{"compound": "half-Heusler ZrCoSb", "space_group": "No. 216", "method": "AMSET without the carriers' screening of phonons (r²SCAN's bands fitted to HSE06's, with spin-orbit coupling)", "AMSET hole drift mobility at T = 600 K [cm²/Vs]": 19, "AMSET power factor S²σ at optimal hole doping at 600 K [μW/(cm K²)]": 88.4, "AMSET thermopower at 600 K for 10¹⁹ cm⁻³ hole doping [μV K⁻¹]": 575, "figure of merit zT at 600 K and optimal hole doping, using an assumed value of κl": 1.98, "hole mobility μh at 600 K along the second-highest-mobility axis (AMSET) [cm²/Vs]": 19, "polar optical phonon scattering rate of holes in the pure crystal at 600 K [per ps]": 77.3}
{"compound": "pyrite-type RuSe2", "method": "AMSET without the carriers' screening of phonons (r²SCAN's bands fitted to HSE06's, with spin-orbit coupling)", "AMSET hole drift mobility at T = 600 K [cm²/Vs]": 8, "AMSET power factor S²σ at optimal hole doping at 600 K [μW/(cm K²)]": 73.3, "AMSET thermopower at 600 K for 10¹⁹ cm⁻³ hole doping [μV K⁻¹]": 691, "figure of merit zT at 600 K and optimal hole doping, using an assumed value of κl": 2.44, "hole mobility μh at 600 K along the second-highest-mobility axis (AMSET) [cm²/Vs]": 8, "polar optical phonon scattering rate of holes in the pure crystal at 600 K [per ps]": 53.9}
{"compound": "CuBe2GaTe4", "space_group": "I-42m", "method": "AMSET without the carriers' screening of phonons (r²SCAN's bands fitted to HSE06's, with spin-orbit coupling)", "AMSET hole drift mobility at T = 600 K [cm²/Vs]": 90, "AMSET power factor S²σ at optimal hole doping at 600 K [μW/(cm K²)]": 20.8, "AMSET thermopower at 600 K for 10¹⁹ cm⁻³ hole doping [μV K⁻¹]": 325, "figure of merit zT at 600 K and optimal hole doping, using an assumed value of κl": 0.68, "hole mobility μh at 600 K along the second-highest-mobility axis (AMSET) [cm²/Vs]": 95, "polar optical phonon scattering rate of holes in the pure crystal at 600 K [per ps]": 39.2}
{"compound": "rhombohedral ordered Hg0.2Zn0.8Se", "space_group": "No. 160", "method": "AMSET without the carriers' screening of phonons (r²SCAN's bands fitted to HSE06's, with spin-orbit coupling)", "AMSET hole drift mobility at T = 600 K [cm²/Vs]": 12, "AMSET power factor S²σ at optimal hole doping at 600 K [μW/(cm K²)]": 2.7, "AMSET thermopower at 600 K for 10¹⁹ cm⁻³ hole doping [μV K⁻¹]": 310, "figure of merit zT at 600 K and optimal hole doping, using an assumed value of κl": 0.12, "hole mobility μh at 600 K along the second-highest-mobility axis (AMSET) [cm²/Vs]": 18, "polar optical phonon scattering rate of holes in the pure crystal at 600 K [per ps]": 183.8}
{"compound": "tetragonal In2GeS", "space_group": "No. 122", "system": "temperature: 600, carriers: holes, doping: 19", "method": "AMSET, without screening, in r²SCAN with spin-orbit coupling", "AMSET hole drift mobility at T = 600 K [cm²/Vs]": 13, "AMSET thermopower at 600 K for 10¹⁹ cm⁻³ hole doping [μV K⁻¹]": 503, "AMSET power factor S²σ at optimal hole doping at 600 K [μW/(cm K²)]": 37.3}
{"compound": "orthorhombic Mg2HgTe3", "space_group": "No. 44", "system": "temperature: 600, bands: hse06, carriers: holes, doping: 19", "method": "AMSET without the carriers' screening of phonons (r²SCAN's bands fitted to HSE06's, with spin-orbit coupling)", "AMSET hole drift mobility at T = 600 K [cm²/Vs]": 9, "hole mobility μh at 600 K along the second-highest-mobility axis (AMSET) [cm²/Vs]": 8, "ratio of POP to total scattering rate for holes in the pristine crystal at T = 600 K [%]": 96, "polar optical phonon scattering rate of holes in the pure crystal at 600 K [per ps]": 241.0, "μh (p = 10¹⁹ cm⁻³, 600 K, AMSET) [cm²/Vs]": 9, "σ (p = 10¹⁹ cm⁻³, 600 K, AMSET) [S/cm]": 14}
{"compound": "galenobismutite (PbBi2S4)", "method": "AMSET without the carriers' screening of phonons (r²SCAN's bands fitted to HSE06's, with spin-orbit coupling)", "AMSET hole drift mobility at T = 600 K [cm²/Vs]": 12, "AMSET power factor S²σ at optimal hole doping at 600 K [μW/(cm K²)]": 4.5, "AMSET thermopower at 600 K for 10¹⁹ cm⁻³ hole doping [μV K⁻¹]": 350, "figure of merit zT at 600 K and optimal hole doping, using an assumed value of κl": 0.24, "hole mobility μh at 600 K along the second-highest-mobility axis (AMSET) [cm²/Vs]": 10, "polar optical phonon scattering rate of holes in the pure crystal at 600 K [per ps]": 245.1}
{"compound": "perovskite BiRhO3", "method": "AMSET without the carriers' screening of phonons (r²SCAN's bands fitted to HSE06's, with spin-orbit coupling)", "AMSET hole drift mobility at T = 600 K [cm²/Vs]": 2, "AMSET power factor S²σ at optimal hole doping at 600 K [μW/(cm K²)]": 7.8, "AMSET thermopower at 600 K for 10¹⁹ cm⁻³ hole doping [μV K⁻¹]": 544, "figure of merit zT at 600 K and optimal hole doping, using an assumed value of κl": 0.39, "hole mobility μh at 600 K along the second-highest-mobility axis (AMSET) [cm²/Vs]": 2, "polar optical phonon scattering rate of holes in the pure crystal at 600 K [per ps]": 420.5}
{"compound": "LaCuTeS", "space_group": "P21/c", "method": "AMSET without the carriers' screening of phonons (r²SCAN's bands fitted to HSE06's, with spin-orbit coupling)", "AMSET hole drift mobility at T = 600 K [cm²/Vs]": 21, "AMSET power factor S²σ at optimal hole doping at 600 K [μW/(cm K²)]": 9.0, "AMSET thermopower at 600 K for 10¹⁹ cm⁻³ hole doping [μV K⁻¹]": 305, "figure of merit zT at 600 K and optimal hole doping, using an assumed value of κl": 0.30, "hole mobility μh at 600 K along the second-highest-mobility axis (AMSET) [cm²/Vs]": 22, "polar optical phonon scattering rate of holes in the pure crystal at 600 K [per ps]": 142.8}
{"compound": "orthorhombic CdBe2Se3", "space_group": "No. 36", "system": "temperature: 600, bands: hse06, carriers: holes, doping: 19", "method": "AMSET without the carriers' screening of phonons (r²SCAN's bands fitted to HSE06's, with spin-orbit coupling)", "AMSET hole drift mobility at T = 600 K [cm²/Vs]": 14, "hole mobility μh at 600 K along the second-highest-mobility axis (AMSET) [cm²/Vs]": 15, "ratio of POP to total scattering rate for holes in the pristine crystal at T = 600 K [%]": 97, "polar optical phonon scattering rate of holes in the pure crystal at 600 K [per ps]": 158.6, "μh (p = 10¹⁹ cm⁻³, 600 K, AMSET) [cm²/Vs]": 12, "σ (p = 10¹⁹ cm⁻³, 600 K, AMSET) [S/cm]": 18}
{"compound": "K2PtO2", "space_group": "Immm", "method": "AMSET without the carriers' screening of phonons (r²SCAN's bands fitted to HSE06's, with spin-orbit coupling)", "AMSET hole drift mobility at T = 600 K [cm²/Vs]": 1, "AMSET power factor S²σ at optimal hole doping at 600 K [μW/(cm K²)]": 3.1, "AMSET thermopower at 600 K for 10¹⁹ cm⁻³ hole doping [μV K⁻¹]": 546, "figure of merit zT at 600 K and optimal hole doping, using an assumed value of κl": 0.17, "hole mobility μh at 600 K along the second-highest-mobility axis (AMSET) [cm²/Vs]": 0.0, "polar optical phonon scattering rate of holes in the pure crystal at 600 K [per ps]": 885.7}
{"compound": "triclinic AgGaGeS4", "space_group": "No. 1", "method": "AMSET without the carriers' screening of phonons (r²SCAN's bands fitted to HSE06's, with spin-orbit coupling)", "AMSET hole drift mobility at T = 600 K [cm²/Vs]": 0.0, "AMSET power factor S²σ at optimal hole doping at 600 K [μW/(cm K²)]": 0.8, "AMSET thermopower at 600 K for 10¹⁹ cm⁻³ hole doping [μV K⁻¹]": 505, "figure of merit zT at 600 K and optimal hole doping, using an assumed value of κl": 0.05, "hole mobility μh at 600 K along the second-highest-mobility axis (AMSET) [cm²/Vs]": 0.0, "polar optical phonon scattering rate of holes in the pure crystal at 600 K [per ps]": 748.1}
{"compound": "tetragonal Zn2SiS4", "space_group": "No. 121", "method": "AMSET without the carriers' screening of phonons (r²SCAN's bands fitted to HSE06's, with spin-orbit coupling)", "AMSET hole drift mobility at T = 600 K [cm²/Vs]": 4, "AMSET power factor S²σ at optimal hole doping at 600 K [μW/(cm K²)]": 6.2, "AMSET thermopower at 600 K for 10¹⁹ cm⁻³ hole doping [μV K⁻¹]": 483, "figure of merit zT at 600 K and optimal hole doping, using an assumed value of κl": 0.29, "hole mobility μh at 600 K along the second-highest-mobility axis (AMSET) [cm²/Vs]": 3, "polar optical phonon scattering rate of holes in the pure crystal at 600 K [per ps]": 303.1}
{"compound": "pyrite-type CdSe2", "system": "temperature: 600, bands: hse06, carriers: holes, doping: 19", "method": "AMSET without the carriers' screening of phonons (r²SCAN's bands fitted to HSE06's, with spin-orbit coupling)", "AMSET hole drift mobility at T = 600 K [cm²/Vs]": 21, "hole mobility μh at 600 K along the second-highest-mobility axis (AMSET) [cm²/Vs]": 21, "ratio of POP to total scattering rate for holes in the pristine crystal at T = 600 K [%]": 97, "polar optical phonon scattering rate of holes in the pure crystal at 600 K [per ps]": 167.8, "μh (p = 10¹⁹ cm⁻³, 600 K, AMSET) [cm²/Vs]": 19, "σ (p = 10¹⁹ cm⁻³, 600 K, AMSET) [S/cm]": 31}
{"compound": "Rb2HgSnTe4", "space_group": "I-42m", "method": "AMSET without the carriers' screening of phonons (r²SCAN's bands fitted to HSE06's, with spin-orbit coupling)", "AMSET hole drift mobility at T = 600 K [cm²/Vs]": 5, "AMSET power factor S²σ at optimal hole doping at 600 K [μW/(cm K²)]": 5.6, "AMSET thermopower at 600 K for 10¹⁹ cm⁻³ hole doping [μV K⁻¹]": 428, "figure of merit zT at 600 K and optimal hole doping, using an assumed value of κl": 0.28, "hole mobility μh at 600 K along the second-highest-mobility axis (AMSET) [cm²/Vs]": 5, "polar optical phonon scattering rate of holes in the pure crystal at 600 K [per ps]": 266.3}
{"compound": "orthorhombic Ba3NbAs3O", "space_group": "No. 62", "method": "AMSET without the carriers' screening of phonons (r²SCAN's bands fitted to HSE06's, with spin-orbit coupling)", "AMSET hole drift mobility at T = 600 K [cm²/Vs]": 5, "AMSET power factor S²σ at optimal hole doping at 600 K [μW/(cm K²)]": 2.4, "AMSET thermopower at 600 K for 10¹⁹ cm⁻³ hole doping [μV K⁻¹]": 378, "figure of merit zT at 600 K and optimal hole doping, using an assumed value of κl": 0.14, "hole mobility μh at 600 K along the second-highest-mobility axis (AMSET) [cm²/Vs]": 6, "polar optical phonon scattering rate of holes in the pure crystal at 600 K [per ps]": 338.9}
{"compound": "rhombohedral CdAlSbTe", "space_group": "No. 160", "method": "AMSET without the carriers' screening of phonons (r²SCAN's bands fitted to HSE06's, with spin-orbit coupling)", "AMSET hole drift mobility at T = 600 K [cm²/Vs]": 60, "AMSET power factor S²σ at optimal hole doping at 600 K [μW/(cm K²)]": 16.1, "AMSET thermopower at 600 K for 10¹⁹ cm⁻³ hole doping [μV K⁻¹]": 323, "figure of merit zT at 600 K and optimal hole doping, using an assumed value of κl": 0.54, "hole mobility μh at 600 K along the second-highest-mobility axis (AMSET) [cm²/Vs]": 75, "polar optical phonon scattering rate of holes in the pure crystal at 600 K [per ps]": 60.2}
{"compound": "orthorhombic ZnGeN2", "method": "AMSET without the carriers' screening of phonons (r²SCAN's bands fitted to HSE06's, with spin-orbit coupling)", "AMSET hole drift mobility at T = 600 K [cm²/Vs]": 8, "AMSET power factor S²σ at optimal hole doping at 600 K [μW/(cm K²)]": 10.9, "AMSET thermopower at 600 K for 10¹⁹ cm⁻³ hole doping [μV K⁻¹]": 466, "figure of merit zT at 600 K and optimal hole doping, using an assumed value of κl": 0.47, "hole mobility μh at 600 K along the second-highest-mobility axis (AMSET) [cm²/Vs]": 7, "polar optical phonon scattering rate of holes in the pure crystal at 600 K [per ps]": 132.6}
{"compound": "orthorhombic Sr3ThSe7", "space_group": "No. 44", "method": "AMSET without the carriers' screening of phonons (r²SCAN's bands fitted to HSE06's, with spin-orbit coupling)", "AMSET hole drift mobility at T = 600 K [cm²/Vs]": 2, "AMSET power factor S²σ at optimal hole doping at 600 K [μW/(cm K²)]": 2.3, "AMSET thermopower at 600 K for 10¹⁹ cm⁻³ hole doping [μV K⁻¹]": 444, "figure of merit zT at 600 K and optimal hole doping, using an assumed value of κl": 0.13, "hole mobility μh at 600 K along the second-highest-mobility axis (AMSET) [cm²/Vs]": 2, "polar optical phonon scattering rate of holes in the pure crystal at 600 K [per ps]": 533.6}
{"compound": "monoclinic ordered ZnSiSb0.5As1.5", "space_group": "No. 5", "method": "AMSET without the carriers' screening of phonons (r²SCAN's bands fitted to HSE06's, with spin-orbit coupling)", "AMSET hole drift mobility at T = 600 K [cm²/Vs]": 173, "AMSET thermopower at 600 K for 10¹⁹ cm⁻³ hole doping [μV K⁻¹]": 349, "hole mobility μh at 600 K along the second-highest-mobility axis (AMSET) [cm²/Vs]": 166, "polar optical phonon scattering rate of holes in the pure crystal at 600 K [per ps]": 21.1, "ratio of POP to total scattering rate for holes in the pristine crystal at T = 600 K [%]": 88, "σ (p = 10¹⁹ cm⁻³, 600 K, AMSET) [S/cm]": 156}
{"compound": "orthorhombic Hf2N2S", "space_group": "No. 71", "method": "AMSET without the carriers' screening of phonons (r²SCAN's bands fitted to HSE06's, with spin-orbit coupling)", "AMSET hole drift mobility at T = 600 K [cm²/Vs]": 19, "AMSET power factor S²σ at optimal hole doping at 600 K [μW/(cm K²)]": 5.6, "AMSET thermopower at 600 K for 10¹⁹ cm⁻³ hole doping [μV K⁻¹]": 330, "figure of merit zT at 600 K and optimal hole doping, using an assumed value of κl": 0.27, "hole mobility μh at 600 K along the second-highest-mobility axis (AMSET) [cm²/Vs]": 27, "polar optical phonon scattering rate of holes in the pure crystal at 600 K [per ps]": 156.7}
{"compound": "orthorhombic ordered ZnTe0.25S0.75", "space_group": "No. 31", "system": "temperature: 600, bands: hse06, carriers: holes, doping: 19", "method": "AMSET without the carriers' screening of phonons (r²SCAN's bands fitted to HSE06's, without spin-orbit coupling)", "AMSET hole drift mobility at T = 600 K [cm²/Vs]": 10, "hole mobility μh at 600 K along the second-highest-mobility axis (AMSET) [cm²/Vs]": 5, "ratio of POP to total scattering rate for holes in the pristine crystal at T = 600 K [%]": 94, "polar optical phonon scattering rate of holes in the pure crystal at 600 K [per ps]": 181.7, "μh (p = 10¹⁹ cm⁻³, 600 K, AMSET) [cm²/Vs]": 8, "σ (p = 10¹⁹ cm⁻³, 600 K, AMSET) [S/cm]": 12}
{"compound": "orthorhombic CuPdSbS3", "space_group": "No. 19", "system": "temperature: 600, carriers: holes, doping: 19", "method": "AMSET, without screening, in r²SCAN with spin-orbit coupling", "AMSET hole drift mobility at T = 600 K [cm²/Vs]": 10, "AMSET thermopower at 600 K for 10¹⁹ cm⁻³ hole doping [μV K⁻¹]": 479, "AMSET power factor S²σ at optimal hole doping at 600 K [μW/(cm K²)]": 14.6}
{"compound": "wurtzite-stannite Cu2MgSiSe4", "system": "temperature: 600, carriers: holes, doping: 19", "method": "AMSET, without screening, in r²SCAN with spin-orbit coupling", "AMSET hole drift mobility at T = 600 K [cm²/Vs]": 10, "AMSET thermopower at 600 K for 10¹⁹ cm⁻³ hole doping [μV K⁻¹]": 438, "AMSET power factor S²σ at optimal hole doping at 600 K [μW/(cm K²)]": 7.9}